compound; symmetry; theory; elastic stiffness c44 [GPa]; Voigt-Reuss-Hill Poisson ratio ν_VRH; vL (polycrystal) [km/s]; polycrystalline transverse sound velocity [km/s]; elastic-constant Debye temperature TD [K]
tetragonal Y2ZnGeN4; I-4; PET-OMAD-S (machine-learned potential); 50.38; 0.415; 5.603; 2.138; 297.3